| Compound | Symmetry | System | Method | EA [eV] |
|---|---|---|---|---|
| InTe(101) slab | I4/mcm, #140 | 8.1 Å thin film | PBEsol | 4.07 |